DFT results

- the reaction Al(CH3)* + H* → Al* + CH4* on Mo(110): r2SCAN+rVV10//rev-vdW-DF2 (remark: the same calculation in rev-vdW-DF2 missed its lab check; only an estimate, as no saddle converged) ΔE‡ from the separately adsorbed reactants 1.38 eV
- the reaction Ru(Cp)* + H* → Ru* + CpH* on Ru(0001): rev-vdW-DF2 (remark: this method missed its lab check; the saddle is only one stage's, and another may be higher; DFT didn't follow the whole path) ΔE‡ from the separately adsorbed reactants 1.61 eV
- Langmuir–Hinshelwood step acac(a) + HCOOH(a) → Hacac(a) + HCOO(a) over Rh(111), Hacac: acetylacetone (enol), acac: acetylacetonate: rev-vdW-DF2 (remark: this method missed its lab check) ΔE‡ from the separately adsorbed reactants 0.05 eV